{"formula": "MgGeN2", "sg": "P3m1, #156", "xc": "PET-OMat-S (machine-learned potential)", "lowest optical phonon at the zone centre (negative if imaginary) [cm⁻¹]": 141.3}
{"formula": "copper magnesium arsenide (CuMg4As3)", "sg": "P-6m2, #187", "xc": "PET-OMAD-S (machine-learned potential)", "lowest optical phonon at the zone centre (negative if imaginary) [cm⁻¹]": -138.1}
{"formula": "magnesium carbide (MgC2)", "sg": "I4/mmm, #139", "xc": "rSCAN", "lowest optical phonon at the zone centre (negative if imaginary) [cm⁻¹]": 147.2}
{"formula": "silver beryllium phosphide (AgBeP)", "sg": "P4/nmm, #129", "xc": "PET-OMat-S (machine-learned potential)", "lowest optical phonon at the zone centre (negative if imaginary) [cm⁻¹]": -39.80}
{"formula": "scandium tantalum indium arsenide (ScTaInAs)", "sg": "Pmmn, #59", "xc": "PET-OMAD-S (machine-learned potential)", "lowest optical phonon at the zone centre (negative if imaginary) [cm⁻¹]": -48.19}
{"formula": "aluminum chloride (AlCl3)", "sg": "C2/m, #12", "case": "under 4 GPa pressure", "xc": "PBE+D3(BJ)", "lowest optical phonon at the zone centre (negative if imaginary) [cm⁻¹]": 126.0, "mean electronic relative permittivity": 3.443, "long-wavelength refractive index (mean over directions)": 1.855, "experimental value": "AlCl3 (C2/m) at ambient pressure: refractive index 1.56 (at 589 nm)"}
{"formula": "Be", "sg": "P6_3/mmc, #194", "case": "biaxially strained by +1.6% in the (0001) plane", "xc": "GGA-PBEsol", "lowest optical phonon at the zone centre (negative if imaginary) [cm⁻¹]": 467.3}
{"formula": "TiSTe", "case": "2D form, -2% in-plane biaxial strain", "xc": "SevenNet-l3i5 (machine-learned potential)", "lowest optical phonon at the zone centre (negative if imaginary) [cm⁻¹]": 86.26}
{"formula": "ordered MoS0.5Se1.5", "case": "2D form, uniaxial strain ε_xx = +1%, x ∥ shortest lattice vector", "xc": "SevenNet-0 (machine-learned potential)", "lowest optical phonon at the zone centre (negative if imaginary) [cm⁻¹]": 76.42}
{"formula": "Sc3InN4", "sg": "I4/mmm", "xc": "MACE-MPA-0 (machine-learned potential)", "lowest optical phonon at the zone centre (negative if imaginary) [cm⁻¹]": 165.7}
{"formula": "ruthenium platinum oxide (RuPtO4)", "sg": "Cmmm, #65", "xc": "SevenNet-l3i5 (machine-learned potential)", "lowest optical phonon at the zone centre (negative if imaginary) [cm⁻¹]": 123.9}
{"formula": "zinc-blende InP", "sg": "F-43m", "case": "+2% uniaxial strain along [111], other dimensions held", "xc": "GGA-PBEsol", "lowest optical phonon at the zone centre (negative if imaginary) [cm⁻¹]": 284.5}
{"formula": "ordered Sn0.5Si0.5O2", "sg": "Cmmm, #65", "case": "(001)-plane biaxial strain: -3%, cell clamped out of plane", "xc": "GGA-PBE", "lowest optical phonon at the zone centre (negative if imaginary) [cm⁻¹]": 97.82, "mean electronic relative permittivity": 3.982}
{"formula": "cesium rubidium iodide (Cs2RbI3)", "sg": "I4/mmm, #139", "xc": "GGA-PBE", "lowest optical phonon at the zone centre (negative if imaginary) [cm⁻¹]": 18.22, "mean electronic relative permittivity": 2.701}
{"formula": "scandium aluminum oxide (ScAlO3)", "sg": "R3c, #161", "case": "under 4 GPa pressure", "xc": "rigid-ion Morse (force field)", "lowest optical phonon at the zone centre (negative if imaginary) [cm⁻¹]": 233.7}
{"formula": "Pb2SeTe", "sg": "R-3m", "case": "+0.5% biaxial strain in the (0001) plane", "xc": "GFN1-xTB (tight binding)", "lowest optical phonon at the zone centre (negative if imaginary) [cm⁻¹]": -48.00}